| crystal | space group | system | method | remark | result |
|---|---|---|---|---|---|
| monoclinic MgTi5N6 (010) surface | C2/m | slab thickness = 8.9 Å | HSE12s | - | WF 3.1 eV |
| orthorhombic LaIr2Al3 | Cmcm | Ir_{Al}⁰ (9-fold site), 24 atoms per supercell | r2SCAN | - | mean outward relaxation of the nearest neighbours around the defect -0.017 Å; greatest distance moved by any host atom 0.322 Å |
| tetragonal MoPd7 (100) surface | I4/mmm | slab thickness = 9.7 Å | r2SCAN | - | WF 4.8 eV |
| monoclinic In2AlSb3 (010) surface | Cm | slab thickness = 11.5 Å | HSE06 | doubtful: it includes the strain energy of another functional's geometry | γ_surf 0.3 J/m2 |
| trigonal AgAlS2 | P3m1 | Co_{Ag}, substituted fraction x = 1/9 | r2SCAN+rVV10 | - | total spin magnetic moment of the cell 2 Bohr magnetons; maximum local spin moment 1.844 Bohr magnetons |
| monoclinic LaSc3As4Te4 | Pm | - | MACE-MPA-0 (machine-learned potential) | - | ΔEf -1.0 eV per atom |
| orthorhombic Y4Co2NiGa | Pmm2 | - | PET-OMat-S (machine-learned potential) | - | ΔEf -0.4 eV per atom |
| SrMnPdAs2 | I-4m2 | (100) surface, 8.3 Å film | HSEsol | doubtful: this k-mesh is coarse for a metal | WF 4.1 eV |